Calculated properties

| Crystal | Symmetry | System | Method | V/N [Å^3/atom] |
|---|---|---|---|---|
| CClF3 | Cmc21 | at 4.5 GPa | r2SCAN+rVV10 | 12 |
| AlHf4C3 | #194 | -1% biaxial strain in the (11-20) plane | DFT-PBEsol | 14 |